{"formula": "Ba3 O4 Sr1 (01-18) surface", "sg": "R-3m", "xc": "r²SCAN", "surface energy [J/m²]": 0.4}